First-principles data

When free carriers (electrons) in rooseveltite (BiAsO$_4$) is calculated with HSE06+SOC, the maximum PF/τ at 300 K is 9.2 ×10¹⁰ W/(m K² s), the maximum PF/τ at 600 K is 20 ×10¹⁰ W/(m K² s) and the maximum PF/τ at 900 K is 25 ×10¹⁰ W/(m K² s).